DFT results

- non-crystalline Si3N4 with areal densities of 4.3 F and 4.3 NH per square nanometre, reaction F* + Hf(MeCp)2Me(OMe) → OMe* + Hf(MeCp)2MeF (Hf(MeCp)2Me(OMe) = methoxo(methyl)bis(methylcyclopentadienyl)hafnium), 1.16 nm² cell, gas at 10 Pa: transition-state theory on HSE06-D3(BJ)//r2SCAN+rVV10 (remark: r2SCAN+rVV10 missed its lab check on sticking probabilities; a higher saddle may lie on the way; its edge-sharing tetrahedra may be unusually reactive; one patch of a glass that a learned potential made; the slab has a lower form) log10 of net reaction events per site per second at 150 °C, disregarding competing reactions -5.9, log10 of net reaction events per site per second at 250 °C, disregarding competing reactions -5.7, log10 of net reaction events per site per second at 350 °C, disregarding competing reactions -5.6, log10 of net reaction events per site per second at 450 °C, disregarding competing reactions -5.4
- silicon (100) surface, 2×1 dimer reconstruction, with one hydrogen atom on each dimer atom, reaction Si-H* + MoO2(acac)2 → Si-(MoO2(acac)2·H)* (MoO2(acac)2 = bis(acetylacetonato)dioxomolybdenum), 2.36 nm² cell: HSE06-D3(BJ)//r2SCAN+rVV10 (remark: not checked against measurements; the path was followed in a higher electronic state) energy of the adsorbed products relative to the separated reactants -2.10 eV
- Si0.5Ge0.5(100)-(2×1), with one H on each dimer atom, reaction PH2(tBu) → PH(tBu)* + H* (PH2(tBu) = (tert-butyl)phosphine), 1.22 nm² cell: optB88-vdW//r2SCAN+rVV10 (remark: r2SCAN+rVV10 missed its lab check on barriers; one random arrangement of the alloy) ΔE‡ (from the adsorbed state) 0.84 eV, transition-state energy referenced to the reactants at infinite separation 0.37 eV
- clean TiN(100), bis(ethylcyclopentadienyl)ruthenium adsorbed on a full inhibitor layer of octylphosphonic acid (bound by OctPO3H2 → PC8H18O3* + ½ H2; 5.0 per nm²), less one molecule per cell,, 1.78 nm² cell: rev-vdW-DF2//r2SCAN+rVV10 (remark: not checked against measurements; its electronic state is in doubt) adsorption energy of the intact molecule, negative when bound -0.50 eV